| compound | functional | result |
|---|---|---|
| GaSb/In0.1875Ga0.8125P0.25Sb0.75 on GaSb(001) | HSE06 + SOC | conduction-band edge of In0.1875Ga0.8125P0.25Sb0.75 above that of GaSb -0.252 eV; valence-band edge of GaSb above that of In0.1875Ga0.8125P0.25Sb0.75 0.082 eV; calculated band gap E_g of GaSb 0.589 eV; calculated band gap E_g of In0.1875Ga0.8125P0.25Sb0.75 0.419 eV |
| NiGe on top of Ge (110) | DFT (r2SCAN) | interface energy per unit area 1.05 J/m2 |